HSE06 run on CaLu2O4 in No. 227 finished: net magnetic moment μ = 0.00 μB per atom
r2SCAN run on Sr3Ge2N2 in P21/m finished: net magnetic moment μ = 0.00 μB per atom